Computed values

Q: What does HSE06@PBE give for a two-dimensional crystal of SnO2 (space group P-3m1) (3 layers)?
A: The electron affinity χ is 5.67 eV.
Experiment gives SnO2 (P42/mnm) an electron affinity of 4.8 eV.

Q: What does HISS give for the (11-20) ordered Cd0.75Zn0.25S surface (space group R3m) (8.1 Å film)?
A: The electron affinity χ is 3.75 eV.

Task: estimate the r2SCAN result for the (110) surface of AgAsO3 (space group C2/m) (16.3 Å film).
Answer: electron affinity χ 5.31 eV

Q: What does HISS give for the (1 0 0) V2AgO6 surface (space group P-1) (6.9 Å film) (remark: doubtful)?
A: The electron affinity χ is 6.03 eV.

Task: estimate the HISS result for the (11-20) RbKCd2As2 surface (space group P-3m1) (6.8 Å film).
Answer: electron affinity χ 3.18 eV

Q: What does r2SCAN give for the (1 0 0) NaAgF2 surface (space group C2/m) (8.2 Å film)?
A: The electron affinity χ is 3.56 eV.

Task: estimate the HSEsol result for the (0 1 0) ordered Hg0.5Zn0.5S surface (space group Pmc21) (20.7 Å film).
Answer: electron affinity χ 4.56 eV

Q: What does PBEsol give for a (101)-oriented slab of LaOBr (about 14 Å thick, with Bi for the outermost La)?
A: The electron affinity χ is 3.14 eV.

Q: What does LDA give for the (110) surface of NaTl2AlF6 (space group Fm-3m) (5.9 Å film)?
A: The electron affinity χ is 3.05 eV.

Task: estimate the N12-SX result for the (1 0 0) Cs2VOF5 surface (space group I4mm) (12.4 Å film).
Answer: electron affinity χ 4.49 eV

Task: estimate the TASK result for the (1 0 0) CaBiO2I surface (space group I4mm) (4.0 Å film).
Answer: electron affinity χ 2.00 eV

Q: What does rVV10 give for a two-dimensional crystal of RhClI2 (space group C2/m) (1 layer)?
A: The electron affinity χ is 4.71 eV.

Q: What does LDA give for a two-dimensional crystal of Hf2Zr2S7Se (space group Cm) (2 layers)?
A: The electron affinity χ is 5.59 eV.

Task: estimate the LDA result for a two-dimensional crystal of PbAt2 (space group R-3m) (2 layers).
Answer: electron affinity χ 4.26 eV

Q: What does MS0 give for a neutral vacancy on the molybdenum sublattice (next to 5 S and 1 Te) in a sheet of Mo3S5Te (27-atom cell) (remark: doubtful)?
A: The electron affinity χ is 4.95 eV.

Task: estimate the LDA result for the (1 1 0) CuZnAs surface (space group F-43m) (4.1 Å film).
Answer: electron affinity χ 3.73 eV

Q: What does HSE06 give for the (11-20) surface of SrAg2Te2 (space group P-3m1) (9.3 Å film)?
A: The electron affinity χ is 2.88 eV.

Q: What does MS0 give for the (10-10) Pb6Se5Te surface (space group P-3m1) (3.8 Å film)?
A: The electron affinity χ is 3.74 eV.

Task: estimate the EV93 result for the (010) surface of Ca2AlGeAs (space group P21/m) (8.5 Å film).
Answer: electron affinity χ 2.79 eV

Q: What does PBEsol give for the (0 0 1) CdHfF6 surface (space group Fm-3m) (8.4 Å film)?
A: The electron affinity χ is 4.54 eV.

Q: What does LDA give for a two-dimensional crystal of ZrSHBr (space group R3m) (4 layers) (remark: doubtful)?
A: The electron affinity χ is 6.79 eV.

Task: estimate the HLE16 result for a two-dimensional crystal of ordered SnS0.5Se1.5 (space group Cm) (2 layers) (remark: doubtful).
Answer: electron affinity χ 6.23 eV

Q: What does r2SCAN give for the (0 1 0) Cs2NiPo2 surface (space group Immm) (8.4 Å film)?
A: The electron affinity χ is 2.61 eV.

Q: What does r2SCAN give for the (11-20) MgCd2STe2 surface (space group P3m1) (6.6 Å film)?
A: The electron affinity χ is 3.62 eV.